DFT-r2SCAN predicts that YCoGe2 (Cmcm) has a modulus of rigidity (G) of 45 GPa and a Young modulus of 120 GPa. r2SCAN+rVV10 predicts that ZrNi6In2Ga4 (P6/mmm, hexagonal) has a max. atomic moment of 0.10 Bohr magnetons, a saturation magnetic polarisation Js of 0.03 T and an abs((N_↑ − N_↓)/(N_↑ + N_↓)) at EF of 6 %. DFT-r2SCAN gives the (110) surface of Y6CdTcSi8O28 (P1) a specific surface energy of 1.21 J/m². DFT-r2SCAN gives Mg2GeSiN4 (Pmn2_1, orthorhombic) a density of 3.83 g/cm³, an energy relative to competing phases of 55 meV atom⁻¹ and a cohesive energy of 4.89 eV atom⁻¹.